Simulation summary

compound, symmetry, case, functional, result
antiferrodistortive SrTiO3, -, Na substitutional on Sr, "the study of a defect (r²SCAN, against HSE06's band edges)", defect formation energy at mid-gap under the most favorable growth conditions 0.32 eV
CdIn2GeP4, Pmn21, Sn substitutional on In, "the study of a defect (r²SCAN, against HSE06's band edges)", defect formation energy at mid-gap under the most favorable growth conditions 0.10 eV
dreyerite (BiVO4), -, Si substitutional on vanadium, "the study of a defect (r²SCAN, against HSE06's band edges, with one trapped carrier's self-interaction removed)", defect formation energy at mid-gap under the most favorable growth conditions 0.36 eV
AgCuGaBS4, I-4, P substitutional on S, "the study of a defect (r²SCAN+rVV10, against HSE06's band edges)", defect formation energy at mid-gap under the most favorable growth conditions 1.00 eV; acceptor PL peak energy 1.55 eV
CuAlTeS, Pmc21, interstitial H, "the study of a defect (r²SCAN, against HSE06's band edges)", defect formation energy at mid-gap under the most favorable growth conditions 1.49 eV
Nd3Ac5O12, P3m1, missing O atom, "the study of a defect (r²SCAN, against HSE06's band edges)", defect formation energy at mid-gap under the most favorable growth conditions -2.04 eV
LiAl2VN4, I-42m, C substitutional on N, "the study of a defect (r²SCAN, against HSE06's band edges)", defect formation energy at mid-gap under the most favorable growth conditions 5.32 eV; acceptor PL peak energy 1.41 eV
WMoS4, P-6m2, H interstitial, "the study of a defect (r²SCAN+rVV10, against HSE06's band edges, with one trapped carrier's self-interaction removed)", defect formation energy at mid-gap under the most favorable growth conditions 2.06 eV
YAgBr4, Cmmm, Ca on Y's site, "the study of a defect (r²SCAN, against HSE06's band edges)", defect formation energy at mid-gap under the most favorable growth conditions -0.22 eV
Zn3BeAlAsS4, C2, P substitutional on S, "the study of a defect (r²SCAN, against HSE06's band edges, with one trapped carrier's self-interaction removed)", defect formation energy at mid-gap under the most favorable growth conditions 0.04 eV
K3AgSn3Se8, P4/nbm, interstitial H, "the study of a defect (r²SCAN+rVV10, against HSE06's band edges, with one trapped carrier's self-interaction removed)", defect formation energy at mid-gap under the most favorable growth conditions 1.39 eV
CdBe3Se4, Pna21, As on Se's site, "the study of a defect (r²SCAN+rVV10, against HSE06's band edges, with one trapped carrier's self-interaction removed)", defect formation energy at mid-gap under the most favorable growth conditions 0.29 eV